RbPbTlBr₆ [P312], (112̄0) plane strained biaxially by +1.5%, remaining dimensions unchanged by r2SCAN → mean NN distance 2.894 Å, shortest Tl–neighbor distance in the first coordination shell 2.784 Å, distance from Tl to its farthest first-shell neighbor 2.788 Å